{"compound": "Ag3CsSeS", "space_group": "P3m1", "method": "r²SCAN+rVV10", "field gradient Vzz (Cs) [×10²¹ V/m²]": 6.79, "field gradient's asymmetry (Cs)": 0.00, "quadrupole coupling size (Cs) [MHz]": 0.563, "highest NQR line (Cs) [MHz]": 0.121, "field gradient Vzz (Ag) [×10²¹ V/m²]": -19.1, "field gradient's asymmetry (Ag)": 0.08}